PBEsol on r²SCAN+rVV10 geometries predicts that (Sc, Ta) co-doped SrTiO₃ perovskite (1 Sc and 1 Ta on Ti sites per 8 f.u.) (lowest-energy config. found, stress = 0, SG P1, pseudocubic a ≤ b ≤ c) (remark: not checked against measurements; functionals give different space groups) has an average Born effective charge of O along the a axis of -3.09 e, a ⟨Z*bb⟩ of O of -3.09 e and an average dynamical effective charge of oxygen in the c direction of -2.96 e.
PBEsol on r²SCAN+rVV10 geometries predicts that perovskite SrTiO3 ((001) film at -0.5% biaxial strain, space group I4cm, pseudocubic axes a ≤ b) (remark: not checked against measurements) has an average Born effective charge of O along the a axis of -3.26 e, a ⟨Z*bb⟩ of O of -3.26 e and an average dynamical effective charge of oxygen in the c direction of -3.18 e.